First-principles data

Within PBEsol, BaPb2Te3 (barium lead telluride) (space group Immm) is found to have a max. Γ phonon freq. (computed cell) of 139.7 1/cm.